intermetallic Mg3PtAu2Ga3 in P-62m, hexagonal by r2SCAN meta-GGA -> EFG tensor eigenvalue Vzz for Pt 17.1 ×10²¹ V/m², EFG asymmetry (Pt) 0.00
BaPtSn4 in Cmcm by r2SCAN meta-GGA -> EFG tensor eigenvalue Vzz for Pt 4.04 ×10²¹ V/m², EFG asymmetry (Pt) 0.26
La2Ni3IrSi4 (lanthanum nickel iridium silicide) in P4mm, tetragonal by r2SCAN meta-GGA -> EFG tensor eigenvalue Vzz for Ir -4.85 ×10²¹ V/m², EFG asymmetry (Ir) 0.00, magnitude of CQ(Ir) 95.7 MHz, highest Ir NQR frequency 47.9 MHz
intermetallic Ir3PdGa4 in P4/mmm, tetragonal by r2SCAN meta-GGA -> EFG tensor eigenvalue Vzz for Pd 0.07 ×10²¹ V/m², EFG asymmetry (Pd) 0.00, magnitude of CQ(Pd) 1.12 MHz, highest Pd NQR frequency 0.335 MHz
RhPtIn in P63/mmc by r2SCAN meta-GGA -> EFG tensor eigenvalue Vzz for Pt -4.68 ×10²¹ V/m², EFG asymmetry (Pt) 0.00
Sr12Pd5In in Immm by r2SCAN meta-GGA -> EFG tensor eigenvalue Vzz for In -4.98 ×10²¹ V/m², EFG asymmetry (In) 0.82, magnitude of CQ(In) 92.9 MHz, highest In NQR frequency 14.6 MHz
Zr4AuAlN2 (zirconium gold aluminum nitride) in P-6m2, hexagonal by r2SCAN meta-GGA -> EFG tensor eigenvalue Vzz for Au -51.2 ×10²¹ V/m², EFG asymmetry (Au) 0.00, magnitude of CQ(Au) 677 MHz, highest Au NQR frequency 338 MHz
Na6PtGe2 (sodium platinum germanide) in R-3m, rhombohedral by r2SCAN meta-GGA -> EFG tensor eigenvalue Vzz for Pt -37.2 ×10²¹ V/m², EFG asymmetry (Pt) 0.00
intermetallic Sr3Ir4Ga4 in I-43m, cubic by r2SCAN meta-GGA -> EFG tensor eigenvalue Vzz for Ir -16.1 ×10²¹ V/m², EFG asymmetry (Ir) 0.00
Y6AuTe2 (yttrium gold telluride) in P-62m, hexagonal by r2SCAN+rVV10 -> EFG tensor eigenvalue Vzz for Au 28.7 ×10²¹ V/m², EFG asymmetry (Au) 0.00, magnitude of CQ(Au) 380 MHz, highest Au NQR frequency 190 MHz
intermetallic La8IrGa2 in C2/m, monoclinic by r2SCAN meta-GGA -> EFG tensor eigenvalue Vzz for Ir -9.98 ×10²¹ V/m², EFG asymmetry (Ir) 0.03, magnitude of CQ(Ir) 197 MHz, highest Ir NQR frequency 98.5 MHz
Cd1 Hg1 Po2 in R3m, rhombohedral by r2SCAN+rVV10 -> EFG tensor eigenvalue Vzz for Hg -0.20 ×10²¹ V/m², EFG asymmetry (Hg) 0.00, magnitude of CQ(Hg) 1.89 MHz, highest Hg NQR frequency 0.944 MHz
SrAuSi2 in P21/m by r2SCAN meta-GGA -> EFG tensor eigenvalue Vzz for Au 15.9 ×10²¹ V/m², EFG asymmetry (Au) 0.71
BaOs2O6 (barium osmium oxide) in P-31m, trigonal by r2SCAN meta-GGA -> EFG tensor eigenvalue Vzz for Os 15.1 ×10²¹ V/m², EFG asymmetry (Os) 0.00
intermetallic Ti2IrPdGa2 in P-6m2, hexagonal by r2SCAN meta-GGA -> EFG tensor eigenvalue Vzz for Ir 30.8 ×10²¹ V/m², EFG asymmetry (Ir) 0.00
intermetallic HfRhAu2 in Pmmn, orthorhombic by r2SCAN meta-GGA -> EFG tensor eigenvalue Vzz for Au -3.66 ×10²¹ V/m², EFG asymmetry (Au) 0.16, magnitude of CQ(Au) 48.5 MHz, highest Au NQR frequency 24.3 MHz
intermetallic EuIrGa2 in Cmcm, orthorhombic by r2SCAN meta-GGA -> EFG tensor eigenvalue Vzz for Ir 14.8 ×10²¹ V/m², EFG asymmetry (Ir) 0.14
intermetallic Ca8Au2Sn in C2/m, monoclinic by r2SCAN meta-GGA -> EFG tensor eigenvalue Vzz for Au 7.94 ×10²¹ V/m², EFG asymmetry (Au) 0.58, magnitude of CQ(Au) 105 MHz, highest Au NQR frequency 55.4 MHz
intermetallic Y6PtZn5 in Cmmm, orthorhombic by r2SCAN meta-GGA -> EFG tensor eigenvalue Vzz for Pt 3.81 ×10²¹ V/m², EFG asymmetry (Pt) 0.09
Ag1 Au1 Ba1 Ge1 Se4 in C2, monoclinic by r2SCAN+rVV10 -> EFG tensor eigenvalue Vzz for Au -35.8 ×10²¹ V/m², EFG asymmetry (Au) 0.15, magnitude of CQ(Au) 473 MHz, highest Au NQR frequency 238 MHz
AuIr5S8 (gold iridium sulfide) in F-43m, cubic by r2SCAN meta-GGA -> EFG tensor eigenvalue Vzz for Au 0.00 ×10²¹ V/m²
Ba3IrO6 (barium iridium oxide) in P4/mnc, tetragonal by r2SCAN meta-GGA -> EFG tensor eigenvalue Vzz for Ir 5.50 ×10²¹ V/m², EFG asymmetry (Ir) 0.02, magnitude of CQ(Ir) 108 MHz, highest Ir NQR frequency 54.2 MHz
intermetallic RuPt2 in Immm, orthorhombic by r2SCAN meta-GGA -> EFG tensor eigenvalue Vzz for Ru -0.48 ×10²¹ V/m², EFG asymmetry (Ru) 0.86, magnitude of CQ(Ru) 5.39 MHz, highest Ru NQR frequency 1.46 MHz, EFG tensor eigenvalue Vzz for Pt -1.95 ×10²¹ V/m², EFG asymmetry (Pt) 0.03
Ba3Au2Zn2Sb4 (barium gold zinc antimonide) in P-3m1, trigonal by r2SCAN+rVV10 -> EFG tensor eigenvalue Vzz for Au 44.9 ×10²¹ V/m², EFG asymmetry (Au) 0.00, magnitude of CQ(Au) 594 MHz, highest Au NQR frequency 297 MHz
Rb6AuI2Cl3 in C2/m by r2SCAN+rVV10 -> EFG tensor eigenvalue Vzz for Au 3.12 ×10²¹ V/m², EFG asymmetry (Au) 0.42, magnitude of CQ(Au) 41.2 MHz, highest Au NQR frequency 21.2 MHz
Hg1 Rb2 S1 Te1 in P2_1/m, monoclinic by r2SCAN+rVV10 -> EFG tensor eigenvalue Vzz for Hg 57.2 ×10²¹ V/m², EFG asymmetry (Hg) 0.53, magnitude of CQ(Hg) 535 MHz, highest Hg NQR frequency 280 MHz
intermetallic SrCaLa2Pt in P4/mmm, tetragonal by r2SCAN meta-GGA -> EFG tensor eigenvalue Vzz for Pt -43.2 ×10²¹ V/m², EFG asymmetry (Pt) 0.00
Zr6Pt2C (zirconium platinum carbide) in P2_1/c, monoclinic by r2SCAN meta-GGA -> EFG tensor eigenvalue Vzz for Pt 27.6 ×10²¹ V/m², EFG asymmetry (Pt) 0.33
PrPt4B (praseodymium platinum boride) in P6/mmm, hexagonal by r2SCAN meta-GGA -> EFG tensor eigenvalue Vzz for B -0.34 ×10²¹ V/m², magnitude of CQ(B) 0.338 MHz, highest B NQR frequency 0.169 MHz
RuIrSi2 (ruthenium iridium silicide) in Cm, monoclinic by r2SCAN meta-GGA -> EFG tensor eigenvalue Vzz for Ir -18.0 ×10²¹ V/m², EFG asymmetry (Ir) 0.97
intermetallic Y3Mg3Pt2Cu in P-62m, hexagonal by r2SCAN meta-GGA -> EFG tensor eigenvalue Vzz for Pt 21.5 ×10²¹ V/m², EFG asymmetry (Pt) 0.00
intermetallic TaNiRhIr in Pmmm, orthorhombic by r2SCAN meta-GGA -> EFG tensor eigenvalue Vzz for Ir 12.1 ×10²¹ V/m², EFG asymmetry (Ir) 0.42